amorphous HfO2/amorphous InGa3Zn2O8 heterostructure, Hf atom (bonded to 1 F at 1.95 Å and 5 O at 1.98 to 2.40 Å; bonded to the added F; 0.6 Å into the amorphous HfO2 from the interface) at an O vacancy with added 2 F (charge 0; 1.4 Å into the amorphous InGa3Zn2O8 from the interface) in a stack by HSE06 ΔSCF (remark: atoms' shifts narrowly missed their lab check; one small model of the interface; includes a wider rearrangement of the stack; the frozen core made Hf's shifts 21% too large in test molecules) -> core-level Hf 4f binding-energy shift (relative to the mean line inside the amorphous HfO2 without the defect) 0.31 eV
Si(110)/SiO2/HfO2 stack, Hf atom (bonded to 1 H at 1.84 Å and 5 O at 1.92 to 2.30 Å; bonded to the added H; 2.0 Å into the amorphous HfO2 from the SiO2/HfO2 interface nearest the channel's lower face) at interstitial H (charge -1; 0.3 Å into the amorphous HfO2 from the SiO2/HfO2 interface nearest the channel's lower face) in a stack by r²SCAN ΔSCF on HSE06 geometries (remark: atoms' shifts narrowly missed their lab check; one small model of the interface; a final state kept from drawing electrons into an empty level; the frozen core made Hf's shifts 21% too large in test molecules) -> core-level Hf 4f binding-energy shift (relative to the mean line inside the amorphous HfO2 without the defect) -1.29 eV
o-Hf0.5Zr0.5O2 layer with TiN(111) contacts on both sides and a surplus of 5.6 O atoms per nm², Hf atom (bonded to 1 H at 1.99 Å and 6 O at 2.04 to 2.39 Å; bonded to the added H; 2.7 Å into the orthorhombic Hf0.5Zr0.5O2 from the electrode's outer plane that the polarization points towards) at H on O's site (1.9 Å into the orthorhombic Hf0.5Zr0.5O2 from the electrode's outer plane that the polarization points towards) in a stack by PBEsol ΔSCF on r²SCAN geometries (remark: atoms' shifts narrowly missed their lab check; one small model of the interface; the oxide has a head-to-head domain wall; without the defect, a final state screened by an electron from the metal, up to 1 eV under the poorly screened one; a final state screened by an electron from the metal, up to 1 eV under the poorly screened one; the frozen core made Hf's shifts 21% too large in test molecules) -> core-level Hf 4f binding-energy shift (relative to the same atom without the defect) -0.93 eV, initial-state part of the Hf 4f shift (relative to the same atom without the defect) -0.54 eV, final-state (screening) part of the Hf 4f shift (relative to the same atom without the defect) -0.39 eV
amorphous HfO2/amorphous In2O3 heterostructure, Hf atom (bonded to 5 O at 2.03 to 2.37 Å and 1 N at 2.12 Å; bonded to the added N; 0.5 Å into the amorphous HfO2 from the interface) at an O vacancy with added N (charge -1; at the interface) in a stack by PBEsol ΔSCF on HSE06 geometries (remark: atoms' shifts narrowly missed their lab check; one small model of the interface; the frozen core made Hf's shifts 21% too large in test molecules) -> core-level Hf 4f binding-energy shift (relative to the same atom without the defect) -0.57 eV, initial-state part of the Hf 4f shift (relative to the same atom without the defect) -0.48 eV, final-state (screening) part of the Hf 4f shift (relative to the same atom without the defect) -0.09 eV
β-Si3N4 (space group P63/m), Hf on Si's site next to O on N's site, charge -3, on the N site with 3 Si at 1.73 to 1.74 Å, atom: Hf with 1 O at 1.99 Å and 3 N at 2.08 to 2.22 Å, part of the defect by HSE06 ΔSCF on r²SCAN geometries (remark: such values missed their lab check, which had only other elements; the frozen core may make Hf's shifts 10 to 20% too large) -> core-level Hf 4f binding-energy shift (relative to Hf on Si's site at charge 0) -2.18 eV
monoclinic HfO2, F atom occupying an O lattice site adjacent to a Ba atom occupying a Hf lattice site (F_O–Ba_Hf), charge -1, on the O site with 3 Hf at 2.04 to 2.14 Å, atom: Hf with 6 O at 2.04 to 2.21 Å and 1 F at 2.05 Å, 2.1 Å from the defect by PBEsol ΔSCF on r²SCAN geometries (remark: such values missed their lab check, which had only other elements; the frozen core may make Hf's shifts 10 to 20% too large) -> core-level Hf 4f binding-energy shift (relative to the perfect crystal) 0.11 eV
orthorhombic Hf0.5Zr0.5O2(100) on amorphous SiO2, Hf atom (bonded to 7 O at 1.99 to 2.61 Å and 1 F at 2.17 Å; bonded to the added F; 0.7 Å into the orthorhombic Hf0.5Zr0.5O2 from the interface) at an O vacancy with added F (charge +1; 0.7 Å into the orthorhombic Hf0.5Zr0.5O2 from the interface) in a stack by HSE06 ΔSCF (remark: atoms' shifts narrowly missed their lab check; one small model of the interface; the alloy is an ordered stand-in; the frozen core made Hf's shifts 21% too large in test molecules) -> core-level Hf 4f binding-energy shift (relative to the same atom without the defect) 0.78 eV
m-HfO2(001) on a-SiO2, Hf atom (bonded to 5 O at 1.96 to 2.17 Å; 6.1 Å from the defect's centre; 1.2 Å into the monoclinic HfO2 from the interface) at an O vacancy with added 2 H (charge +4; 0.5 Å into the amorphous SiO2 from the interface) in a stack by r²SCAN ΔSCF on HSE06 geometries (remark: atoms' shifts narrowly missed their lab check; one small model of the interface; atoms move off their sites; the passivant doesn't stay bonded at the defect; a final state kept from drawing electrons into an empty level; the frozen core made Hf's shifts 21% too large in test molecules) -> core-level Hf 4f binding-energy shift (relative to the same atom without the defect) 0.99 eV